Computed values

At the transition-state theory on optB88-vdW//r2SCAN+rVV10 level, the reaction [C2H3O2]* + MoOF4 → F* + [C2H3O2]MoOF3 at a full inhibitor layer of acetic acid (bound by AcOH + NH2* → C2H3O2* + NH3; 4.3 per nm²), less one molecule per cell, on amorphous Si3N4 with 4.3 NH2 and 4.3 NH per 100 Å² of surface (1.16 nm² supercell, gas pressure 10 Pa) (remark: not checked against measurements; from a constrained structure, not a true saddle; its edge-sharing tetrahedra may be unusually reactive; one patch of a glass that a learned potential made; the slab has a lower form; with estimated vibrations) shows a log10[k(400 °C)/s⁻¹] for the adsorbed precursor state reacting of -0.3.

According to transition-state theory on HSE06-D3(BJ)//r2SCAN+rVV10, the reaction O-H* + Si3H8 → O-SiH2(SiH3)* + SiH4 on OH-terminated amorphous SiO2 (4.1 OH nm⁻²) (1.45 nm² supercell, gas pressure 10 Pa) (remark: r2SCAN+rVV10 missed its lab check on sticking probabilities; one patch of a glass that a learned potential made; the slab has a lower form; with estimated vibrations) has a log10[k(250 °C)/s⁻¹] for the adsorbed precursor state reacting of -5.9.

At the transition-state theory on optB88-vdW//r2SCAN+rVV10 level, the reaction [C6H17N2Si]* + HfCl4 → Cl* + [C6H17N2Si]HfCl3* at a full inhibitor layer of bis(dimethylamino)dimethylsilane (bound by SiMe2(NMe2)2 → SiC6H17N2* + ½ H2; 0.7 per nm²) on bare Co(0001) (1.47 nm² cell, gas at 10 Pa) (remark: not checked against measurements; from a constrained structure, not a true saddle; with estimated vibrations) shows a log10[k(250 °C)/s⁻¹] for the adsorbed precursor state reacting of -3.5.

At the transition-state theory on rev-vdW-DF2//r2SCAN+rVV10 level, the reaction [C5H4N]* + HfCp(NMe2)3 → NMe2* + [C5H4N]Hf(C5H5)(NMe2)2* (HfCp(NMe2)3 = (cyclopentadienyl)tris(dimethylamido)hafnium) at a full inhibitor layer of pyridine (bound by pyridine → C5H4N* + ½ H2; 4.7 per nm²), less one molecule per cell, on bare W(110) (1.48 nm² cell, gas at 10 Pa) (remark: not checked against measurements; a structure isn't fully relaxed; from a constrained structure, not a true saddle; with estimated vibrations) shows a log10[k(250 °C)/s⁻¹] for the adsorbed precursor state reacting of -18.6.

At the transition-state theory on optB88-vdW//r2SCAN+rVV10 level, the reaction Zr(NMe2)4 → Zr(NMe2)3* + NMe2* (Zr(NMe2)4 = tetrakis(dimethylamido)zirconium) on bare Cu(111) (0.88 nm² cell, gas at 10 Pa) (remark: r2SCAN+rVV10 missed its lab check on sticking probabilities; crowded by its periodic images) shows a log10[k(250 °C)/s⁻¹] for the adsorbed precursor state reacting of 6.9.

According to transition-state theory on optB88-vdW//r2SCAN+rVV10, the reaction [C4H9S]* + Hf(MeCp)2Me2 → Me* + [C4H9S]Hf(MeCp)2Me (Hf(MeCp)2Me2 = dimethylbis(methylcyclopentadienyl)hafnium) at a full inhibitor layer of butanethiol (bound by BuSH + OH* → C4H9S* + H2O; 3.3 per nm²), less one molecule per cell, on OH-terminated amorphous HfO2 (6.7 OH nm⁻²) (1.19 nm² supercell, gas pressure 10 Pa) (remark: not checked against measurements; one patch of a glass that a learned potential made; with estimated vibrations) has a log10[k(250 °C)/s⁻¹] for the adsorbed precursor state reacting of -1.7.

At the transition-state theory on optB88-vdW//r2SCAN+rVV10 level, the reaction [C5H13O2Si]* + Mo(PhEt)2 → [C5H13O2Si]Mo(PhEt)* + PhEt (Mo(PhEt)2 = bis(ethylbenzene)molybdenum) at a full inhibitor layer of trimethoxy(propyl)silane (bound by Si(nPr)(OMe)3 → SiC5H13O2* + CH2O* + ½ H2; 2.0 per nm²) on bare Mo(110) (1.54 nm² cell, gas at 10 Pa) (remark: not checked against measurements; from a constrained structure, not a true saddle; with estimated vibrations) shows a log10[k(250 °C)/s⁻¹] for the adsorbed precursor state reacting of -2.4.

According to transition-state theory on rev-vdW-DF2//r2SCAN+rVV10, the reaction [C2H3O2]* + Ru(dmbd)(CO)3 → [C2H3O2]Ru(dmbd)(CO)2* + CO (Ru(dmbd)(CO)3 = tricarbonyl(2,3-dimethylbutadiene)ruthenium) at a full inhibitor layer of acetic acid (bound by AcOH → C2H3O2* + ½ H2; 7.6 per nm²), less one molecule per cell, on bare Ru(0001) (1.57 nm² cell, gas at 10 Pa) (remark: not checked against measurements; from a constrained structure, not a true saddle; the true top may be higher; with estimated vibrations) has a log10[k(250 °C)/s⁻¹] for the adsorbed precursor state reacting of -13.1.